Computed values

We ran HSE06 hybrid DFT on mercury incorporated on the aluminum sublattice in wurtzite AlN [P6_3mc] (charge 0, spin 1/2, about C3v symmetry, nucleus: N with 3 Al at 1.83 to 1.87 Å and 1 Hg at 2.16 Å, 3.54 Å from the atom with the most spin, mean of 3 alike) and found that its isotropic ¹⁴N hyperfine coupling a is 0.91 MHz, its axial ¹⁴N hyperfine coupling b (A∥ = a + 2b) is 3.24 MHz, its quadrupole coupling eQVzz/h of ¹⁴N is 2.06 MHz, its field-gradient asymmetry η is 0.26, its net spin on the atom (in its Voronoi cell) is 0.059 electrons and its net s spin on the atom (in its PAW sphere) is 0.001 electrons.

We ran harmonic transition-state theory on r2SCAN+rVV10//rev-vdW-DF2 on I transfer from adsorbed Al(CH3CH(CH2)CH3)2I to the Al-terminated Al3Ti(110) surface to leave adsorbed Al(CH3CH(CH2)CH3)2 (remark: the same calculation in rev-vdW-DF2 missed its lab check on barriers; no saddle, as the path falls straight to the products; further bonds break past the saddle) and found that its log10 of the forward rate constant in s⁻¹ (200 °C) is 12.6, its log10 of the forward rate constant in s⁻¹ (300 °C) is 12.6, its log10 of the forward rate constant in s⁻¹ (400 °C) is 12.5 and its log10 of the backward rate constant in s⁻¹ (300 °C, per site at unit coverages) is 10.7.

We ran r2SCAN+rVV10//rev-vdW-DF2 on the reaction AlH2(EtCp)* → AlH(EtCp)* + H* on Al-terminated NiAl(100) (remark: this method puts whole depositions too far uphill; an adsorbate's ring lies on the surface, and has nearly left its metal) and found that its reaction energy (each species adsorbed separately) is 0.01 eV.

We ran LAK on r2SCAN geometries on a Zn atom (bonded to 4 O; 3.82 Å from the defect) at an O vacancy (charge +2; the missing O was bonded to 2 In and 1 Zn; nearest metals Zn at 2.1 Å, In at 2.4 Å, In at 2.8 Å, Zn at 3.1 Å and Zn at 3.1 Å) in amorphous In-Ga-Zn-O (In:Ga:Zn = 2:1:3) (remark: such values missed their lab check; a learned potential made the glass; includes a lasting rearrangement of the glass) and found that its quadrupole coupling C_Q of ⁶⁷Zn is -15.8 MHz.

When (chd)Ir* + O* -> Ir* + cyclo[CH(O)CHCH2CH2CHCH]* on iridium(100) (chd: 1,3-cyclohexadiene) is calculated with rev-vdW-DF2 (remark: the saddle is only one stage's, and another may be higher; DFT didn't follow the whole path), the Ir-C distance in the transition state (breaking bond) is 3.27 Å, the C-O distance in the transition state (forming bond) is 1.45 Å, the magnitude of the transition state's imaginary frequency (rigid slab) is 58 cm-1, the net Bader charge on the adsorbate in the transition state is -0.54 e and the zero-point correction to the forward barrier is 0.00 eV.

We ran B3LYP-D4/C-PCM on the second intermediate in the aqueous cleavage of the Si-N bond of Si(NHSiH3)F2-NHSiH3 (a cluster model of silicon nitride) by two HF (3 further explicit waters, etchant at 1 mol/L, its parts already together, associative path; at this point: adduct) and found that its Si-N distance (bond to the leaving group) is 1.850 Å.

We ran DFT-LDA on wurtzite Zn0.67Mg0.33O with Na on 8.33% of the cation sites and compensating vacancies on 4.17% of the O sites (stress-free, one quasi-random Zn28Mg16Na4O46 cell, uniform polarization reversal through the layered hexagonal structure) (remark: not checked against measurements) and found that its switching barrier is 49.4 meV per formula unit, its energy of the reversed state relative to the start, with the dopants left in place is 12.8 meV per formula unit and its spontaneous polarization (half the charge switched along c) is 74.9 μC/cm².

We ran r2SCAN-D4/SMD//B3LYP-D4 with 12 explicit outer waters on the reaction [VO(H2O)5]²⁺ + H3SiO4⁻ ⇌ [VO(H3SiO4)(H2O)4]⁺ + H2O in aqueous solution (ligand, in any protonation state: silicate) (remark: the same calculation in ωB97M-V/SMD missed its lab check; the method's mean absolute error on like measurements is 2.9 log units; a structure keeps a stray imaginary mode) and found that its log10 of the binding constant at 25 °C is 8.3.

We ran r2SCAN meta-GGA on KTaO3 [Pm-3m] (cubic perovskite structure, in tension along [100], other stresses relaxed) (remark: past the first instability in r2SCAN) and found that its distance between the Ta-O neighbours that the load stretches most (at 1% tensile strain) is 2.015 Å, its distance between the Ta-O neighbours that the load stretches most (at 2.5% tensile strain) is 2.045 Å, its distance between the Ta-O neighbours that the load stretches most (at 5% tensile strain) is 2.095 Å, its distance between the Ta-O neighbours that the load stretches most (at 7.5% tensile strain) is 2.145 Å, its distance between the Ta-O neighbours that the load stretches most (at 10% tensile strain) is 2.195 Å and its distance between the Ta-O neighbours that the load stretches most (at 12.5% tensile strain) is 2.245 Å.

When the third transition state in the aqueous cleavage of the Ge-Ge bond of Ge(OH)3-GeH3 (a cluster model of germanium) by F⁻ with NH4⁺ (3 further explicit waters, etchant at 1 mol/L, its parts already together, associative path; at this point: H transfer) is calculated with B3LYP-D4/C-PCM, the Ge-Ge distance (bond to the leaving group) is 4.093 Å and the magnitude of the imaginary frequency is 1342 cm-1.

When the addition VOCl3(g) + SiH2Cl2(g) → V(SiH2ClO)Cl4(g) is calculated with ωB97X-D3(BJ), the Hirshfeld charge on the V in the first reactant is 0.45 e, the Si-Cl distance (reacting bond in the second reactant) is 2.04 Å, the Si-Cl Mayer bond order (reacting bond in the second reactant) is 1.18 and the Hirshfeld charge on the Si in the second reactant is 0.35 e.

We ran rev-vdW-DF2 on a bilayer of GaSe-type Ga2SSe (Se-Ga-Ga-S from the bottom) on GaSe midway between AbbA BccB and AbbA CaaC stacking (stacking listed bottom to top, anions in uppercase, layers strained to a common in-plane lattice constant) (remark: not checked against measurements; sensitive to the choice of valence shells) and found that its energy relative to AbbA BccB stacking is 13.34 meV per unit cell and its interlayer spacing between the facing atomic planes is 3.341 Å.

When a Zn atom (bonded to 4 O at 1.93 to 1.98 Å) in amorphous Ga-Zn-O with Ga:Zn = 1:2 (quenched structure 3, no defects) is calculated with LAK on r2SCAN geometries (remark: such values missed their lab check; a learned potential made the glass), the quadrupole coupling C_Q of ⁶⁷Zn is -15.9 MHz.

When a C atom (in a molecule with no bond to the surface; bonded to 2 H and 2 C; one of 2 alike) of intact adsorbed tricarbonyl(1,3-cyclohexadiene)ruthenium on amorphous Al2O3 with 7.2 OH groups/nm² (areal coverage of 0.90 per square nanometer) is calculated with PBEsol ΔSCF on r2SCAN+rVV10 geometries (remark: not checked against measurements; one small patch, and a learned potential made the glass; the surface is metastable, as it has a lower form), the core-level C 1s binding-energy shift (relative to C bonded to 2 H and 2 C in gaseous Ru(chd)(CO)3) is -0.71 eV.

We ran PBEsol ΔSCF on r2SCAN+rVV10 geometries on a surface Hf atom (bonded to 6 O, and to I of the adsorbate; 1.3 Å below the adsorbate-free surface's top heavy atom) beside reacted HI (split into I (on Hf) and H (on O)) on clean (-111) face of HfO2 in the monoclinic phase (areal coverage of 0.76 per square nanometer) (remark: its lab check passed, but had no case like this; its calibration, in a metal, may not carry over; other products may be lower; less sure for a transition metal in a compound) and found that its core-level Hf 4f7/2 binding energy (from the vacuum level of the adsorbate-free surface, calibrated to one measured line) is 21.25 eV.

When initially bare Co(0001), after adsorbing 28.5 H per nm² (0.63 nm² cell) is calculated with r2SCAN+rVV10 (remark: a lower structure may exist; from a provisional projection), the mean H-Co ICOHP (added H bonded to 3 Co, in an hcp hollow) is -1.52 eV and the mean H-Co bond order ICOBI (added H bonded to 3 Co, in an hcp hollow) is 0.21.

We ran r2SCAN on HSE06 geometries on gallium incorporated on the silicon sublattice paired with sulfur incorporated on the oxygen sublattice in low quartz (SiO2) (charge 0, spin 1/2, about C1 symmetry, nucleus: S with 1 Si at 2.12 Å and 1 Ga at 2.34 Å, part of the defect and with the most spin) (remark: the isotropic part lacks core polarization) and found that its isotropic ³³S hyperfine coupling a is 50.9 MHz and its axial ³³S hyperfine coupling b (A∥ = a + 2b) is 78.5 MHz.

We ran HSE06 hybrid DFT on N on Ge's site next to a vacancy of Ge in diamond-cubic Ge [Fd-3m] (at the measured lattice, charge 0, spin 1/2, about Cs symmetry, nucleus: Ge with 4 Ge at 2.45 to 2.47 Å, 2.47 Å from the atom with the most spin, mean of 2 alike) (remark: probably depends on the cell's size; sensitive to the k-mesh; rough, as it's sensitive to the k-mesh; the isotropic part lacks core polarization) and found that its isotropic ⁷³Ge hyperfine coupling a is -5.84 MHz and its axial ⁷³Ge hyperfine coupling b (A∥ = a + 2b) is -2.42 MHz.

We ran RPBE//rev-vdW-DF2 on Si3H8(ads) → SiH3SiH2(ads) + SiH3(ads) on Si-terminated TiSi2(111) (C54 phase) precovered with 3.7×10¹⁴ N(CH3)2 per cm² (slab cell with a surface area of 1.36 nm²) (remark: an adsorbed state may be short-lived; it may split as it lands; the layer rearranges into a higher form than its reference, and a lower one may exist; a lower path, on which other bonds change too, may exist; the reactant is unbound in this method, so this means little) and found that its activation barrier from the adsorbed reactant is 2.24 eV.

When H2SO5-induced Ge–Ge bond oxidation in a GeH(GeH3)(OH)-GeH3 cluster modeling elemental Ge under aqueous conditions (3 additional explicit water molecules, 1 M preassociated etchant, stepwise oxidation) is calculated with r2SCAN-D4/SMD//B3LYP-D4 (remark: this method missed its lab check; in ωB97M-V/SMD it lies below a neighboring minimum, so is no barrier from that side), the Gibbs energy of the second transition state relative to the separated reactants (H transfer, 25 °C) is 13.5 kJ/mol.

We ran r2SCAN meta-GGA on In at the coincidence boundary between Cu (001) and TiN (001) (substituting at the most open Cu lattice site, areal density one solute per 0.83 nm², 13:9 cell matching, rotation angle 33.7°, TiN in-plane strains of 1.5% and 1.5%) (remark: not checked against measurements; an idealized interface, with no sites tried inside the TiN) and found that its segregation energy from a substitutional site in bulk Cu (negative if bound) is -0.84 eV.

When the reaction Rh(C2H4)2Cp(g) + 5 NH3(g) → Rh(s) + 2 C2H4(g) + 5 HCN(g) + 15/2 H2(g) is calculated with ωB97M(2) with measured sublimation enthalpies (remark: the same calculation in ωB97M-V missed its lab check), the reaction enthalpy at 298 K is 8.50 eV.

We ran a mean-field microkinetic model on rev-vdW-DF2 (worse than guessing on published processes) on thermal ALD of Ru on Ru(0001) from Ru(hfac)2(CO)2, then O3, then H2 (doses: 10 Pa for 2 s then 100 Pa for 10 s then 100 Pa for 10 s, with 5 s purges, hfac: hexafluoroacetylacetonate) (remark: this model missed its lab check; the model has no sink for the precursor's carbon, so any that stays limits growth; the precursor may go on decomposing, so the real window may end far lower; the film may be impure) and found that its lowest temperature of the ALD window (scanned from 50 to 400 °C) is 100 °C.

We ran optB86b-vdW on r2SCAN geometries on tantalum incorporated on the silicon sublattice in Ni3 Si1 [Pm-3m] (remark: not checked against measurements) and found that its solution energy (against bulk Ta and bulk Si) is 0.56 eV.